Relaxed structures from a DFT study of one N2 molecule in amorphous Ta3N5

They can include metastable forms, forms that only their symmetry keeps from distorting, and reference structures, such as a clean host or a free molecule. Many lattices were held, and may come from another functional. Learned potentials proposed many of the starting structures, and made any amorphous part.

A cell of the film with one added N2 (72 N and 42 Ta atoms), relaxed in r2SCAN+rVV10:
114
Lattice="10.7247 0.0103 0.0659 0.0108 11.0006 0.3169 0.0662 0.3231 11.3096" pbc="T T T"
Ta 2.704 0.934 0.188
N 4.424 2.249 0.159
N 1.551 2.419 0.222
N 9.616 0.721 0.27
Ta 10.323 2.515 0.348
Ta 7.256 3.93 0.442
Ta 3.284 7.899 0.387
Ta 1.455 5.765 0.535
N 6.235 0.238 0.595
N 5.505 4.964 0.598
Ta 7.265 7.344 0.563
N 10.201 6.134 0.708
N 5.436 7.879 0.843
N 2.97 4.305 0.984
Ta 8.066 10.584 1.169
N 3.806 9.618 1.525
N 1.393 10.752 1.646
N 8.85 3.652 1.715
Ta 5.264 1.497 1.779
N 2.904 6.68 1.808
N 9.837 9.394 1.84
N 8.189 6.689 2.104
N 3.233 1.372 2.225
N 0.864 4.741 2.246
Ta 4.325 5.386 2.19
N 0.127 2.107 2.344
N 6.462 2.986 2.313
Ta 2.014 3.096 2.405
Ta 10.48 0.25 2.614
N 8.367 0.573 2.616
Ta 9.768 5.293 2.573
N 7.218 9.2 2.571
Ta 5.242 8.763 2.796
Ta 8.965 8.268 3.135
Ta 8.378 2.456 3.257
Ta 2.772 10.47 3.253
N 5.018 6.853 3.352
N 3.839 4.039 3.534
N 5.314 10.883 3.484
N 10.211 6.853 3.829
N 6.606 5.312 4.045
N 0.948 10.284 4.147
N 3.653 8.945 4.233
N 9.382 3.958 4.306
N 7.468 6.008 4.252
Ta 7.061 10.69 4.326
N 6.871 1.854 4.529
N 1.733 2.952 4.478
Ta 5.485 3.44 4.632
N 9.727 1.117 4.732
N 3.224 0.336 4.771
N 2.401 6.246 4.792
N 8.799 9.387 4.79
N 6.134 8.767 5.036
Ta 4.114 7.11 5.133
Ta 0.605 6.746 5.319
Ta 10.62 2.842 5.397
Ta 2.73 4.384 5.65
N 4.726 5.286 5.822
Ta 10.476 10.355 5.827
Ta 4.588 9.971 5.916
N 6.931 3.841 5.962
N 4.212 2.871 6.071
N 0.163 5.051 6.15
Ta 2.774 1.37 6.257
N 0.418 8.403 6.272
N 6.659 10.833 6.346
Ta 7.599 8.69 6.425
Ta 7.493 1.754 6.487
Ta 8.649 4.882 6.555
N 8.036 6.766 6.606
N 4.076 8.236 6.814
N 0.865 0.339 6.883
N 9.22 2.781 6.865
N 1.577 2.99 6.913
N 9.16 9.79 7.372
Ta 5.45 4.313 7.53
N 2.476 5.591 7.582
N 3.854 11.085 7.591
N 6.433 2.392 7.927
Ta 0.882 4.363 8.183
N 7.382 4.671 8.212
N 9.704 4.841 8.332
N 6.942 8.597 8.304
Ta 10.697 8.663 8.322
Ta 3.34 7.111 8.436
N 5.268 6.164 8.542
N 8.682 1.049 8.555
Ta 7.158 6.661 8.637
N 1.927 8.568 8.643
Ta 10.701 0.865 8.667
Ta 8.557 3.103 8.976
N 4.363 3.515 9.035
N 9.49 7.417 9.012
Ta 8.058 10.142 9.116
Ta 2.984 10.269 9.123
N 10.727 2.666 9.405
N 6.36 11.058 9.462
Ta 5.48 1.911 9.656
N 10.131 10.034 9.799
N 4.221 8.941 9.889
N 4.069 0.492 10.112
N 0.991 5.216 10.062
Ta 9.828 5.902 10.212
N 1.579 11.277 10.23
N 3.257 6.494 10.44
N 7.023 2.853 10.499
N 7.612 6.219 10.598
N 9.091 4.09 10.699
Ta 4.168 4.689 10.685
Ta 5.519 10.08 10.928
N 7.709 9.438 11.044
N 1.39 8.366 11.463
Ta 0.471 10.002 11.502

A cell of the film with one added N2 (72 N and 42 Ta atoms), relaxed in r2SCAN+rVV10:
114
Lattice="11.3758 0.2414 0.0358 0.2386 11.1395 0.1394 0.037 0.1371 11.4071" pbc="T T T"
N 6.369 9.243 0.26
N 1.233 4.609 0.387
N 2.967 8.201 0.415
N 11.359 1.893 0.583
N 6.722 4.99 1.015
N 3.862 4.472 1.068
N 9.045 7.055 1.1
Ta 1.699 1.136 1.204
Ta 10.863 7.42 1.166
N 5.193 7.208 1.35
N 10.029 4.335 1.507
N 4.194 0.842 1.706
N 5.178 1.358 1.79
N 8.15 1.645 1.824
Ta 9.604 10.611 1.826
N 10.968 9.217 1.87
Ta 8.276 5.496 1.976
Ta 2.102 4.655 2.114
Ta 3.474 8.043 2.255
Ta 6.491 8.456 2.307
N 8.085 9.697 2.314
N 2.196 2.658 2.402
Ta 5.153 5.455 2.469
N 0.254 5.936 2.488
N 1.269 0.25 2.899
N 3.101 6.211 2.861
N 4.835 9.367 2.904
N 7.128 6.594 3.173
Ta 7.304 2.422 3.426
N 5.821 3.749 3.385
N 1.92 8.565 3.364
Ta 10.674 4.321 3.472
N 8.599 4.044 3.563
N 10.017 11.054 3.721
Ta 0.498 9.907 3.801
Ta 1.161 6.903 4.021
N 6.549 0.535 4.117
N 1.268 4.381 4.147
Ta 1.758 2.004 4.199
N 11.021 2.518 4.309
Ta 8.08 10.268 4.365
N 5.004 6.218 4.53
N 6.801 8.833 4.521
N 3.318 0.645 4.636
Ta 4.948 10.46 4.682
N 11.014 8.184 4.859
N 3.412 3.204 4.984
N 10.064 5.49 5.014
N 8.32 2.188 5.219
Ta 5.162 4.118 5.333
Ta 6.94 6.916 5.265
Ta 10.022 1.04 5.385
N 0.602 10.62 5.607
Ta 8.695 4.086 5.717
N 2.086 6.538 5.664
N 3.961 9.08 5.667
N 7.037 4.958 5.838
Ta 3.934 7.183 5.942
Ta 2.144 4.53 5.984
N 5.621 2.412 6.072
N 8.763 10.859 6.126
Ta 10.265 7.033 6.202
Ta 3.803 1.554 6.407
N 1.731 2.385 6.486
Ta 7.032 0.999 6.555
N 8.414 7.429 6.638
N 5.531 10.951 6.595
N 3.984 5.065 6.846
N 5.817 7.299 6.936
N 10.64 1.412 7.215
N 9.869 3.952 7.322
N 0.786 4.828 7.357
Ta 0.958 11.004 7.517
N 2.954 11.05 7.524
Ta 4.322 9.581 7.688
N 7.466 2.795 7.857
Ta 0.365 2.867 7.851
N 11.104 7.389 7.985
N 3.481 7.783 7.96
Ta 7.208 7.502 8.339
N 7.002 0.436 8.426
N 4.308 1.699 8.501
Ta 4.103 6.011 8.621
Ta 8.76 3.992 8.915
N 1.072 1.207 8.968
N 5.929 9.224 9.005
N 7.652 5.711 9.062
N 0.273 9.911 9.06
Ta 6.152 2.17 9.202
Ta 0.653 5.617 9.195
Ta 10.498 8.586 9.301
N 8.555 8.78 9.361
Ta 2.936 0.771 9.504
N 1.18 3.642 9.577
N 4.812 4.182 9.693
N 2.589 5.843 9.712
N 3.607 9.893 9.783
N 5.512 6.865 9.869
N 9.881 2.558 9.977
N 10.268 5.257 9.961
Ta 7.305 10.232 9.991
Ta 10.992 0.939 10.373
N 7.38 3.405 10.422
Ta 6.347 5.116 10.518
Ta 1.874 9.197 10.546
N 0.298 7.615 10.653
N 6.56 0.945 10.807
Ta 3.007 4.01 10.754
Ta 4.94 8.49 10.838
N 2.998 1.998 11.048
N 9.525 11.191 11.202
Ta 8.181 1.799 11.333
Ta 10.996 3.984 11.29
N 1.566 10.822 11.401

A cell of the film with one added N2 (72 N and 42 Ta atoms), relaxed in r2SCAN+rVV10:
114
Lattice="11.3758 0.2414 0.0358 0.2386 11.1395 0.1394 0.037 0.1371 11.4071" pbc="T T T"
N 6.294 9.263 0.264
N 1.24 4.589 0.369
N 2.959 8.219 0.435
N 11.303 1.89 0.586
N 3.852 4.486 1.042
N 6.73 5.002 1
N 9.082 7.061 1.053
Ta 1.669 1.212 1.162
Ta 10.893 7.439 1.204
N 5.189 7.214 1.359
N 10.039 4.34 1.508
N 8.116 1.622 1.819
Ta 9.603 10.618 1.835
Ta 8.294 5.512 1.944
N 10.997 9.248 1.884
Ta 2.096 4.66 2.113
Ta 3.473 8.043 2.264
Ta 6.478 8.477 2.303
N 8.092 9.686 2.306
N 2.196 2.671 2.431
Ta 5.156 5.446 2.438
N 0.269 5.937 2.503
N 1.323 0.231 2.816
N 3.108 6.203 2.841
N 4.816 9.412 2.879
N 7.179 6.615 3.143
N 5.8 3.702 3.332
Ta 7.306 2.423 3.415
N 1.932 8.558 3.403
N 8.591 4.037 3.535
Ta 10.663 4.337 3.47
N 10.028 11.039 3.735
Ta 0.558 9.96 3.771
N 6.538 0.526 4.074
Ta 1.168 6.901 4.067
Ta 1.75 1.968 4.214
N 1.259 4.421 4.163
N 11.013 2.545 4.295
Ta 8.08 10.267 4.364
N 5.055 6.195 4.461
N 6.8 8.829 4.502
N 3.32 0.641 4.642
Ta 4.965 10.484 4.633
N 3.393 3.195 4.969
N 10.002 5.487 5.001
N 11.078 8.133 4.999
N 8.313 2.176 5.202
Ta 7.055 6.896 5.238
Ta 5.16 4.095 5.286
Ta 10.042 1.054 5.368
N 0.713 10.841 5.504
N 2.223 6.53 5.626
Ta 8.676 4.058 5.705
N 4.02 9.08 5.669
N 7.027 4.941 5.805
Ta 4.085 7.166 5.909
Ta 2.154 4.543 5.964
N 5.617 2.403 6.055
N 8.768 10.868 6.119
Ta 10.275 6.941 6.284
Ta 3.802 1.561 6.413
N 1.727 2.417 6.493
Ta 7.047 1.01 6.563
N 8.443 7.452 6.633
N 5.551 10.971 6.588
N 4.029 5.032 6.818
N 5.922 7.255 6.881
N 10.621 1.401 7.224
N 1.283 8.846 7.206
N 9.862 3.956 7.304
N 0.736 4.915 7.316
Ta 0.943 10.982 7.521
N 2.952 11.062 7.51
N 1.611 7.839 7.599
Ta 4.367 9.642 7.64
N 7.455 2.799 7.841
Ta 0.349 2.878 7.831
N 3.709 7.731 7.926
N 10.748 7.317 8.202
Ta 7.221 7.493 8.344
N 6.998 0.445 8.433
N 4.286 1.682 8.518
Ta 4.146 5.945 8.6
N 1.062 1.192 8.947
Ta 8.76 3.984 8.91
N 7.658 5.701 9.048
N 5.896 9.232 8.996
Ta 6.13 2.177 9.2
Ta 0.631 5.621 9.188
N 11.513 10.207 9.201
Ta 2.905 0.746 9.525
N 1.173 3.638 9.539
Ta 10.388 8.604 9.488
N 8.46 8.772 9.455
N 2.593 5.83 9.645
N 4.829 4.154 9.696
N 3.519 9.836 9.722
N 5.532 6.856 9.874
N 9.857 2.531 9.962
N 10.251 5.2 9.959
Ta 7.24 10.249 10.01
Ta 10.947 0.921 10.348
N 7.384 3.398 10.411
Ta 6.361 5.111 10.511
Ta 1.83 9.214 10.595
N 0.335 7.603 10.718
N 6.499 0.961 10.819
Ta 3.01 4.008 10.751
Ta 4.902 8.472 10.822
N 3.031 1.985 11.083
N 9.486 11.179 11.216
Ta 8.138 1.78 11.331
Ta 10.99 3.972 11.292
N 1.582 10.874 11.39
